Simulation summary

rev-vdW-DF2 run on Se3Te5V2W2 [No. 156], nonmagnetic calculation finished: volume = 23 Å³/atom
PBEsol run on Al3Ga3K2 [No. 160] finished: volume = 22 Å³/atom